4H-SiC, Os-on-Si substitution, 4H polytype, charge +2, spin 1, on the quasi-cubic site of Si, about C3v symmetry, nucleus: Si with 4 C at 1.87 to 1.94 Å, 3.16 Å from the atom with the most spin, mean of 9 alike; HSE06 (remark: the isotropic part lacks core polarization); isotropic ²⁹Si hyperfine coupling a: -16.7 MHz; axial ²⁹Si hyperfine coupling b (A∥ = a + 2b): -2.77 MHz